{"compound": "spinel CdIn₂O₄", "method": "vdW-DF-cx", "theoretical bandgap [eV]": 0.90}
{"compound": "CaCu₃Ge", "space_group": "P4mm", "method": "r²SCAN", "theoretical bandgap [eV]": 0.00}
{"compound": "InGa₂AlSb₄", "space_group": "P4̄2m", "system": "+1% equibiaxial strain in (001)", "method": "CAM-B3LYP", "theoretical bandgap [eV]": 2.69}
{"compound": "V5Zn", "space_group": "Cmmm", "method": "LDA", "theoretical bandgap [eV]": 0.00}
{"compound": "V4B2SnGe", "space_group": "P-6m2", "method": "HSEsol", "theoretical bandgap [eV]": 0.00}
{"compound": "Ba₂CaSnSe₄", "space_group": "P2/m", "method": "r²SCAN", "theoretical bandgap [eV]": 1.84}
{"compound": "Ca₂Co₄B₄ON", "space_group": "Cmmm", "system": "ε_[100] = +1.2%, uniaxial", "method": "r²SCAN", "theoretical bandgap [eV]": 0.00}
{"compound": "Li2Sr2PAs", "space_group": "P-6m2", "method": "GGA-PBEsol", "theoretical bandgap [eV]": 1.15}
{"compound": "HfMo₂Si₂C₅", "space_group": "P3m1", "method": "HSE", "theoretical bandgap [eV]": 0.00}
{"compound": "Ba₃CaAg₄Sn₄", "space_group": "C2", "method": "rev-vdW-DF2", "theoretical bandgap [eV]": 0.00}
{"compound": "InScAl₂Sb₄", "space_group": "I4̄", "method": "HSE", "theoretical bandgap [eV]": 1.51}
{"compound": "TaNb₂MoP₄", "space_group": "P3m1", "method": "HISS", "theoretical bandgap [eV]": 0.00}